Ba2Ir3O10 [C2/m, No. 12], (100) slab / the study of adsorption in BEEF-vdW (on RPBE's structures) / BEEF-vdW ensemble uncertainty in the O adsorption energy: 0.13 eV / Bayesian error estimate for the OOH adsorption energy (BEEF-vdW): 0.34 eV / BEEF-vdW ensemble uncertainty in the adsorption energy difference between O and OOH: 0.25 eV
Ni7Pd5 [C2/m, No. 12], (001) slab / the study of adsorption in BEEF-vdW (on RPBE's structures) / BEEF-vdW ensemble uncertainty in the O adsorption energy: 0.23 eV / BEEF-vdW ensemble uncertainty in the C adsorption energy: 0.35 eV / Bayesian error estimate (BEEF-vdW) for the difference in carbon and oxygen adsorption energies: 0.28 eV
MnIr3 [P63/mmc, No. 194], (0001) slab / the study of adsorption in BEEF-vdW (on RPBE's structures) / BEEF-vdW ensemble uncertainty in the O adsorption energy: 0.20 eV / Bayesian error estimate for the CO adsorption energy (BEEF-vdW): 0.14 eV / BEEF-vdW ensemble uncertainty in the adsorption energy difference between O and CO: 0.26 eV
Ta6C5 [C2/m, No. 12], (131) slab / the study of adsorption in BEEF-vdW (on RPBE's structures) / BEEF-vdW ensemble uncertainty in the O adsorption energy: 0.42 eV
RhIrCu2 [P4/nmm, No. 129], (001) slab, slab: large / the study of adsorption in BEEF-vdW (on RPBE's structures) / BEEF-vdW ensemble uncertainty in the O adsorption energy: 0.22 eV / Bayesian error estimate for the CO adsorption energy (BEEF-vdW): 0.13 eV / BEEF-vdW ensemble uncertainty in the adsorption energy difference between O and CO: 0.20 eV
CoNi7 [Fm-3m, No. 225], (111) slab / the study of adsorption in BEEF-vdW (on RPBE's structures) / BEEF-vdW ensemble uncertainty in the O adsorption energy: 0.21 eV
Ge2Ir3O10 [Cmmm], (100) surface, slab: large / the study of adsorption in BEEF-vdW (on RPBE's structures) / BEEF-vdW ensemble uncertainty in the O adsorption energy: 0.27 eV / Bayesian error estimate for the OOH adsorption energy (BEEF-vdW): 0.31 eV / BEEF-vdW ensemble uncertainty in the adsorption energy difference between O and OOH: 0.19 eV
Ta19C20 [I4/m, No. 87], (120) slab, slab: large / the study of adsorption in BEEF-vdW (on RPBE's structures) / BEEF-vdW ensemble uncertainty in the O adsorption energy: 0.46 eV
Pd7Sc2Nb12Mo8Se8S32 [R3m, No. 160], (0001) slab / the study of adsorption in BEEF-vdW (on RPBE's structures) / BEEF-vdW ensemble uncertainty in the O adsorption energy: 0.06 eV / Bayesian error estimate for the OOH adsorption energy (BEEF-vdW): 0.30 eV / BEEF-vdW ensemble uncertainty in the adsorption energy difference between O and OOH: 0.25 eV
D019 WIr3 [P63/mmc], (0001) surface, slab: large / the study of adsorption in BEEF-vdW (on RPBE's structures) / BEEF-vdW ensemble uncertainty in the O adsorption energy: 0.27 eV / Bayesian error estimate for the CO adsorption energy (BEEF-vdW): 0.14 eV / BEEF-vdW ensemble uncertainty in the adsorption energy difference between O and CO: 0.36 eV
Hf2Zr2Hg2C3 [R-3m, No. 166], (0001) slab / the study of adsorption in BEEF-vdW (on RPBE's structures) / BEEF-vdW ensemble uncertainty in the O adsorption energy: 0.21 eV
FeIr3 [P63/mmc, No. 194], (0001) slab, slab: large / the study of adsorption in BEEF-vdW (on RPBE's structures) / BEEF-vdW ensemble uncertainty in the O adsorption energy: 0.14 eV